DFT results

non-crystalline SiO2 of normal mass density from a bond-switching simulation, reaction Si-O + H2 → Si-H + H-O of one molecule with one Si-O bond, at one 1.64 Å bond picked for a low product, with the attacked Si bonded to 4 O, and the leaving O to 2 Si at an angle of 143° to the bond / r2SCAN+rVV10 (remark: not checked against measurements; the glass is a bond-switching model) / initial-state energy (molecule next to the bond) referenced to the free gas and the bare glass -0.12 eV
SiN:H (Si-rich, amorphous, H content 13 at.%, model Si52N56H16), reaction Si-H + NH3 → Si-NH2 + H2 of one molecule with one Si-H bond, at one 1.49 Å bond picked as typical, with the attacked Si bonded to 1 H, 2 N and 1 Si, and the leaving H to 1 Si / PBE0-D3(BJ) on r2SCAN+rVV10 geometries (remark: not checked against measurements; the glass is a bond-switching model) / initial-state energy (molecule next to the bond) referenced to the free gas and the bare glass 0.81 eV
amorphous Al3O3N, reaction Al-O + H2 → Al-H + H-O of one molecule with one Al-O bond, at one 1.78 Å bond picked for a low product, with the attacked Al bonded to 4 O and 1 N, and the leaving O to 3 Al at angles of 131° and 134° to the bond / r2SCAN on r2SCAN+rVV10 geometries (remark: not checked against measurements; a learned potential made the glass; the search is unsure in glasses with a metal) / initial-state energy (molecule next to the bond) referenced to the free gas and the bare glass 0.83 eV
glassy La2Si2O7, reaction Si-O + H2 → Si-H + H-O of one molecule with one Si-O bond, at one 1.61 Å bond picked as typical, with the attacked Si bonded to 4 O, and the leaving O to 1 Si and 2 La at angles of 95° and 139° to the bond / rev-vdW-DF2 on r2SCAN+rVV10 geometries (remark: not checked against measurements; a learned potential made the glass; the search is unsure in glasses with a metal) / initial-state energy (molecule next to the bond) referenced to the free gas and the bare glass 0.36 eV
glassy SrTiO3, reaction Ti-O + H2 → Ti-H + H-O of one molecule with one Ti-O bond, at one 1.84 Å bond picked for a low product, with the attacked Ti bonded to 5 O, and the leaving O to 1 Ti and 4 Sr at angles of 89°, 95°, 105° and 159° to the bond / rev-vdW-DF2 on r2SCAN+rVV10 geometries (remark: not checked against measurements; a learned potential made the glass; other bonds change too; the search is unsure in glasses with a metal) / initial-state energy (molecule next to the bond) referenced to the free gas and the bare glass 0.38 eV
amorphous Zn2SiO4, reaction Zn-O + H2 → Zn-H + H-O of one molecule with one Zn-O bond, at one 1.94 Å bond picked as typical, with the attacked Zn bonded to 4 O, and the leaving O to 1 Si and 2 Zn at angles of 101° and 134° to the bond / r2SCAN on r2SCAN+rVV10 geometries (remark: not checked against measurements; a learned potential made the glass; the search is unsure in glasses with a metal) / initial-state energy (molecule next to the bond) referenced to the free gas and the bare glass 0.52 eV
porous organosilicate glass (SiCOH) with two methyl groups to three Si (modelled as Si27C18O45H54), reaction Si-CH3 + H2S → Si-SH + CH4 of one molecule with one Si-CH3 bond, at one 1.84 Å bond picked as typical, with the attacked Si bonded to 3 O and 1 C, and the leaving C to 3 H and 1 Si at angles of 110°, 111° and 111° to the bond / rev-vdW-DF2 on r2SCAN+rVV10 geometries (remark: not checked against measurements; the glass is a bond-switching model) / initial-state energy (molecule next to the bond) referenced to the free gas and the bare glass -0.36 eV
glassy Nb2O5, reaction Nb-O + HBr → Nb-Br + H-O of one molecule with one Nb-O bond, at one 1.94 Å bond picked as typical, with the attacked Nb bonded to 7 O, and the leaving O to 2 Nb at an angle of 166° to the bond / rev-vdW-DF2 on r2SCAN+rVV10 geometries (remark: not checked against measurements; a learned potential made the glass; the search is unsure in glasses with a metal) / initial-state energy (molecule next to the bond) referenced to the free gas and the bare glass 0.91 eV
amorphous Si4O5N2, reaction Si-N + HCl → Si-Cl + H-N of one molecule with one Si-N bond, at one 1.75 Å bond picked for a low transition state, with the attacked Si bonded to 2 O and 2 N, and the leaving N to 3 Si at angles of 115° and 129° to the bond / r2SCAN on r2SCAN+rVV10 geometries (remark: not checked against measurements; a learned potential made the glass) / initial-state energy (molecule next to the bond) referenced to the free gas and the bare glass -0.20 eV
amorphous phosphosilicate with a 1:8 phosphorus-to-silicon atom ratio (represented by Si32P4O74), reaction P-O + CH3OH → P-OCH3 + H-O of one molecule with one P-O bond, at one 1.56 Å bond picked as typical, with the attacked P bonded to 4 O, and the leaving O to 1 P and 1 Si at an angle of 124° to the bond / r2SCAN+rVV10 (remark: not checked against measurements; the glass is a bond-switching model) / initial-state energy (molecule next to the bond) referenced to the free gas and the bare glass -0.03 eV
SiOCN glass (H atomic fraction 11%, model stoichiometry Si40O40N18C10H14), reaction Si-C + HBr → Si-Br + H-C of one molecule with one Si-C bond, at one 1.88 Å bond picked as typical, with the attacked Si bonded to 2 O, 1 N and 1 C, and the leaving C to 2 H and 2 Si at angles of 106°, 106° and 129° to the bond / rev-vdW-DF2 on r2SCAN+rVV10 geometries (remark: not checked against measurements; the glass is a bond-switching model) / initial-state energy (molecule next to the bond) referenced to the free gas and the bare glass -0.54 eV
BPSG oxide with atomic ratios B/Si = 3/14 and P/Si = 2/14 (simulation cell Si28B6P4O75), reaction Si-O + HCl → Si-Cl + H-O of one molecule with one Si-O bond, at one 1.61 Å bond picked as typical, with the attacked Si bonded to 4 O, and the leaving O to 2 Si at an angle of 147° to the bond / r2SCAN+rVV10 (remark: not checked against measurements; the glass is a bond-switching model) / initial-state energy (molecule next to the bond) referenced to the free gas and the bare glass -0.42 eV
amorphous ZrSiO4, reaction Si-O + NH3 → Si-NH2 + H-O of one molecule with one Si-O bond, at one 1.64 Å bond picked for a low transition state, with the attacked Si bonded to 4 O, and the leaving O to 1 Si and 2 Zr at angles of 100° and 137° to the bond / r2SCAN on r2SCAN+rVV10 geometries (remark: not checked against measurements; a learned potential made the glass; other bonds change too; the search is unsure in glasses with a metal) / initial-state energy (molecule next to the bond) referenced to the free gas and the bare glass -0.73 eV
SiOₓ glass (x = 1.5, simulated as Si44O66), reaction Si-Si + H2 → Si-H + H-Si of one molecule with one Si-Si bond, at one 2.34 Å bond picked as typical, with the attacked Si bonded to 2 O and 2 Si, and the leaving Si to 4 Si at angles of 96°, 97° and 104° to the bond / r2SCAN on r2SCAN+rVV10 geometries (remark: not checked against measurements; the glass is a bond-switching model) / initial-state energy (molecule next to the bond) referenced to the free gas and the bare glass 0.44 eV
glassy Zr2Al2O7, reaction Zr-O + H2 → Zr-H + H-O of one molecule with one Zr-O bond, at one 2.21 Å bond picked as typical, with the attacked Zr bonded to 7 O, and the leaving O to 2 Al and 1 Zr at angles of 97° and 139° to the bond / rev-vdW-DF2 on r2SCAN+rVV10 geometries (remark: not checked against measurements; a learned potential made the glass; the search is unsure in glasses with a metal) / initial-state energy (molecule next to the bond) referenced to the free gas and the bare glass 1.14 eV
glassy SnO2, reaction Sn-O + CH3OH → Sn-OCH3 + H-O of one molecule with one Sn-O bond, at one 1.92 Å bond picked for a low transition state, with the attacked Sn bonded to 6 O, and the leaving O to 2 Sn at an angle of 140° to the bond / r2SCAN+rVV10 (remark: not checked against measurements; a learned potential made the glass; other bonds change too; the search is unsure in glasses with a metal) / initial-state energy (molecule next to the bond) referenced to the free gas and the bare glass 0.44 eV
glassy GeS2, reaction Ge-S + H2S → Ge-SH + H-S of one molecule with one Ge-S bond, at one 2.14 Å bond picked for a low transition state, with the attacked Ge bonded to 3 S, and the leaving S to 2 Ge at an angle of 100° to the bond / rev-vdW-DF2 on r2SCAN+rVV10 geometries (remark: not checked against measurements; a learned potential made the glass) / initial-state energy (molecule next to the bond) referenced to the free gas and the bare glass -1.01 eV
amorphous InGaZnO4, reaction Zn-O + H2S → Zn-SH + H-O of one molecule with one Zn-O bond, at one 1.92 Å bond picked as typical, with the attacked Zn bonded to 4 O, and the leaving O to 1 Ga, 1 Zn and 1 In at angles of 110° and 113° to the bond / rev-vdW-DF2 on r2SCAN+rVV10 geometries (remark: not checked against measurements; a learned potential made the glass; other bonds change too; the search is unsure in glasses with a metal) / initial-state energy (molecule next to the bond) referenced to the free gas and the bare glass 3.91 eV
amorphous Y2Si2O7, reaction Y-O + NH3 → Y-NH2 + H-O of one molecule with one Y-O bond, at one 2.3 Å bond picked as typical, with the attacked Y bonded to 7 O, and the leaving O to 1 Si and 3 Y at angles of 98°, 105° and 129° to the bond / rev-vdW-DF2 on r2SCAN+rVV10 geometries (remark: not checked against measurements; a learned potential made the glass; the search is unsure in glasses with a metal) / initial-state energy (molecule next to the bond) referenced to the free gas and the bare glass 0.03 eV
amorphous TiO2, reaction Ti-O + CH3OH → Ti-OCH3 + H-O of one molecule with one Ti-O bond, at one 1.97 Å bond picked as typical, with the attacked Ti bonded to 6 O, and the leaving O to 3 Ti at angles of 102° and 145° to the bond / r2SCAN on r2SCAN+rVV10 geometries (remark: not checked against measurements; a learned potential made the glass; other bonds change too; the search is unsure in glasses with a metal) / initial-state energy (molecule next to the bond) referenced to the free gas and the bare glass 2.08 eV
amorphous silicon oxycarbide with 9% C and no H (modelled as Si42C10O64), reaction Si-O + HBr → Si-Br + H-O of one molecule with one Si-O bond, at one 1.66 Å bond picked as typical, with the attacked Si bonded to 3 O and 1 C, and the leaving O to 2 Si at an angle of 129° to the bond / r2SCAN on r2SCAN+rVV10 geometries (remark: not checked against measurements; the glass is a bond-switching model) / initial-state energy (molecule next to the bond) referenced to the free gas and the bare glass -0.06 eV
BSG (Si30B8O72, B:Si = 4:15), reaction B-O + H2 → B-H + H-O of one molecule with one B-O bond, at one 1.37 Å bond picked for a low transition state, with the attacked B bonded to 3 O, and the leaving O to 1 B and 1 Si at an angle of 125° to the bond / PBE0-D3(BJ) on r2SCAN+rVV10 geometries (remark: not checked against measurements; the glass is a bond-switching model) / initial-state energy (molecule next to the bond) referenced to the free gas and the bare glass -0.09 eV
glassy Hf2Si2O5N2, reaction Si-N + H2 → Si-H + H-N of one molecule with one Si-N bond, at one 1.69 Å bond picked as typical, with the attacked Si bonded to 2 O and 2 N, and the leaving N to 3 Si at angles of 120° and 151° to the bond / r2SCAN+rVV10 (remark: not checked against measurements; a learned potential made the glass; the search is unsure in glasses with a metal) / initial-state energy (molecule next to the bond) referenced to the free gas and the bare glass -0.29 eV
SiOₓ glass (x = 1.75, simulated as Si40O70), reaction Si-O + HBr → Si-Br + H-O of one molecule with one Si-O bond, at one 1.63 Å bond picked for a low transition state, with the attacked Si bonded to 3 O and 1 Si, and the leaving O to 2 Si at an angle of 129° to the bond / rev-vdW-DF2 on r2SCAN+rVV10 geometries (remark: not checked against measurements; the glass is a bond-switching model) / initial-state energy (molecule next to the bond) referenced to the free gas and the bare glass -0.36 eV